r2SCAN+rVV10 with HSE06 band edges predicts that SiGe (110) covered by PtCoO2 (01-12) (remark: this method failed a lab check: a barrier's change between two metals on one substrate) has an electron barrier of 0.74 eV and a hole barrier of 0.26 eV.